Compound, Space group, Case, Theory, Work function [eV]
(110) Hf2MnRh surface, Fm-3m, slab thickness = 4.5 Å, EV93, 3.54